Calculated properties

saturated AlN(10-10) with one Al–NH2 bond per topmost Al and one N–H bond per topmost N, band of the bend of NH bonded to three Al (the highest in wavenumber of 4 such; one mode per cell) at the reacting site after the step N-H* + HfCl4 → N-HfCl3* + HCl, simulation cell of 0.9 nm² / HSE06-D3(BJ) (remark: the product may have lower forms) / harmonic wavenumber 1100 cm-1
an extra Ag atom in amorphous Ru46W28N26, relaxed from the largest voids, mean over sites / RPBE on r²SCAN geometries (remark: the same calculation in r2SCAN missed its lab check; a learned potential made the glass; the glass settled further at some sites; single hops understate the barrier to diffusion) / barrier of the easiest single hop 1.91 eV / solution energy at the easiest hop's saddle (against bulk Ag) 3.21 eV
rocksalt MgO/ZnO (111) superlattice, period of 2 + 2 cation planes, relaxed to zero stress, R-3m, pseudocubic frame with a ≤ b ≤ c, mechanically clamped single-domain response at 0 K / GGA-PBEsol (remark: not checked against measurements; r2SCAN+rVV10 misses the rise in permittivity seen in real (Be,Mg)O films) / permittivity between fields of ±1 MV/cm (normal to the layers) 14.7 / polarization induced by 1 MV/cm (normal to the layers) 1.21 μC/cm² / energy density stored at 1 MV/cm (normal to the layers) 0.60 J/cm³
α-cristobalite SiO2(101) surface with 4.9 single silanol groups/nm², reaction B-O-H* + InMe3 → B-O-InMe2* + CH4 (next cycle's ligand exchange; following O-H* + BCl3 → O-BCl2* + HCl and then O-BCl2* + H2O → O-BCl(OH)* + HCl and then O-BCl(OH)* + H2O → O-B(OH)2* + HCl; the grafted B is bonded to one O of the surface), simulation cell of area 1.63 nm² / HSE06-D3(BJ)//r²SCAN+rVV10 (remark: other bonds change too) / computed gap of the thin slab with its surface states (after the step, with any gaseous product gone) 6.04 eV / highest occupied level of the slab (after the step, with any gaseous product gone, relative to vacuum) -7.32 eV / lowest unoccupied level of the slab (after the step, with any gaseous product gone, relative to vacuum) -1.29 eV
monoclinic zirconium dioxide, Sc on the Zr site neighboring N on the O site, charge -1, spin 1/2, on the O site with 4 Zr at a mean 2.21 Å, about C1 symmetry, nucleus: Zr with 6 O at 2.09 to 2.25 Å and 1 N at 2.21 Å, 2.21 Å from the atom with the most spin / PBEsol on HSE06 geometries (remark: this charge is never the stable one; the isotropic part is numerically unsure by about 3 MHz; the isotropic part lacks core polarization) / isotropic ⁹¹Zr hyperfine coupling a 8.72 MHz
gaseous Ti(SiH3)4, name: tetrakis(silyl)titanium / binary-encounter-Bethe (BEB) theory on G0W0 levels//ωB97X-D3(BJ) (remark: not checked against measurements) / electron-impact ionization rate coefficient (Maxwellian electrons, kT = 2 eV) 9.5e-16 m³/s / electron-impact ionization rate coefficient (Maxwellian electrons, kT = 3 eV) 7.1e-15 m³/s / electron-impact ionization rate coefficient (Maxwellian electrons, kT = 5 eV) 4.3e-14 m³/s / electron-impact ionization rate coefficient (Maxwellian electrons, kT = 10 eV) 2e-13 m³/s
ferroelectric orthorhombic hafnia, Y on the Hf site neighboring Si on the Hf site, defect charge -1, C1 point symmetry / r²SCAN / mean distance from Si to 4 O neighbours (for the defect's Si) 1.696 Å / net spin moment 0 μB
amorphous In-Ga-Zn oxide (In:Ga:Zn = 1:3:2), O atom (bonded to 2 In and 2 Ga; 3.33 Å from the defect) at an O vacancy (charge +2; the missing O was bonded to 1 In and 2 Ga; nearest metals In at 2.2 Å, Ga at 2.4 Å, Ga at 2.8 Å, Ga at 2.9 Å and Zn at 3.0 Å) / HSE06 on r²SCAN geometries (remark: such values missed their lab check; a learned potential made the glass) / quadrupole coupling C_Q of ¹⁷O 3.16 MHz